Compound; Case; Theory; Remark; Vertical ionisation energy (VIE) [eV]; IP_ad [eV]; EA (vertical) [eV]
gaseous RuMe(CO); name: carbonyl(methyl)ruthenium; PBE0-D3(BJ)//ωB97X-D3(BJ); not checked against measurements; 7.60; 7.48; 0.80